Computed values

Within r2SCAN+U+rVV10, FeAl2Br8 [C2/m] is found to have a net magnetic moment μ of 0.00 μB per atom.

ordered W0.5Mo0.5Mn2 [F-43m] was studied in DFT (r2SCAN), where its N(EF) with SOC equals 0.67 per eV per atom.

Ca3NF3 [Pm-3m] was studied in DFT (r2SCAN), where its mean Ca Bader volume equals 12.2 Å^3, its mean N Bader volume equals 20.0 Å^3 and its mean F Bader volume equals 17.3 Å^3.

Within DFT (r2SCAN), K2CdBe2S4 [C2/m] is found to have a volume per atom of 20.9 Å³/atom.

tolbachite (CuCl2) was studied in r2SCAN+U+rVV10, where its ΔHf equals -0.75 eV per atom. As measured, it has a formation enthalpy of -220.1 kJ/mol (298 K).

RuOBrCl [Imm2] was studied in r2SCAN+rVV10, where its maximum spin moment within an atomic sphere equals 0.58 μ_B.

Tb2Co3Ge5 [Ibam] was studied in DFT (r2SCAN), where its shear modulus equals 37.1 GPa, its Young's modulus (Y) equals 101 GPa, its Poisson coefficient equals 0.36, its volumetric mass density equals 8.84 g/cm³, its hydrostatic bulk modulus equals 123 GPa and its universal anisotropy index (5G_V/GR + KV/KR − 6) equals 10.

Within r2SCAN+U, Ba2CoRuO6 [C2/m] is found to have a m*_DOS (electrons) of 15 m0, an effective density of states for electrons at T = 300 K of 1.4e+21 cm^-3, a spacing of the two lowest conduction bands in the spin channel of the CBM of 0.02 eV, a hole effective mass mh* of 6.1 m0, a hole DOS mass mdh of 6.1 m0 and an effective valence band density of states (300 K) of 3.8e+20 cm^-3.